{"compound": "BaSr3O3", "space_group": "Imm2", "method": "DFT-PBEsol", "ΔE relative to the R3m configuration [meV atom⁻¹]": -1.051}
{"compound": "Ga3AlN3P", "space_group": "Imm2", "system": "Cm order with 42% unlike pairs", "method": "DFT-r2SCAN", "ΔE relative to the R3m configuration [meV atom⁻¹]": 25.85}